Simulation summary

Task: estimate the HSE06//r2SCAN+rVV10 result for the reaction O(surface) + 2 HF(g) → 2 F(surface) + H2O(g) on (101) face of low cristobalite (SiO2), starting from 4.9 F nm⁻², following replacement of 1.8 O nm⁻² at a ratio of 2 F per O (1.63 nm^2 surface supercell) (remark: not checked against measurements).
Answer: mean reaction energy (from zero up to this coverage) -0.59 eV and mean reaction energy (from 1.2 per nm² up to this coverage) -0.36 eV

Q: What does r2SCAN+rVV10 give for the reaction O(surface) + F2(g) → 2 F(surface) + 1/2 O2(g) on rearranged configuration of clean monoclinic HfO2(001) after F-for-O substitution (11.4 O nm⁻², 2 F per O) (1.05 nm^2 surface supercell) (remark: not checked against measurements; a rebuilt layer, which a real surface needn't reach)?
A: The mean reaction energy (from zero up to this coverage) is -5.17 eV.